DFT results

According to WC, Sc2TaNbO8 (C2) (remark: doubtful: it includes the strain energy of another functional's geometry) has an energy measured from that of the P2 ordering with an unlike-pair fraction of 75% of 41.36 meV/atom.